Simulation summary

HSE06 run on Zn₄Cu₃ in I4/mmm, -1.5% [110] uniaxial strain finished: density of states N(E) averaged over approximately EF ± 0.2 eV = 0.195 states/eV per atom